{"compound": "clean α-Al2O3(0001) surface", "system": "surface Al atom (bonded to 5 O; 0.7 Å below the adsorbate-free surface's top heavy atom) beside reacted AlEt3 (split into C2H5Al (on O) and 2 × C2H5 (on Al)), surface coverage 0.73 nm⁻²", "method": "r²SCAN on r²SCAN+rVV10 geometries", "remark": "other products may be lower", "ground-state partial charge on Al from Bader analysis [e]": 2.48, "atoms-in-molecules (AIM) charge on Al with the core vacancy present and its charge counted [e]": 2.92}